First-principles data

r2SCAN predicts that CaMg5P4 (P-3m1) has a bulk modulus K of 63 GPa.
r2SCAN predicts that VAl (Cmmm) has a bulk modulus K of 113 GPa.
r2SCAN predicts that Cu2ZnSiSe2S2 (P1) has a bulk modulus K of 79 GPa.
r2SCAN predicts that Sc₄MgAg₃ (Pmmm) has a bulk modulus K of 77 GPa.
r2SCAN gives Fe2Sc2S5 (Cmc21) a bulk modulus K of 88 GPa.
r2SCAN+rVV10 predicts that LiBSe2 (I-42d) has a bulk modulus K of 60 GPa.
r2SCAN predicts that Ti₃Ga₂N (P4₁32) has a bulk modulus K of 170 GPa.
r2SCAN+rVV10 gives In₆S₇ (P2₁/m) a bulk modulus K of 49 GPa.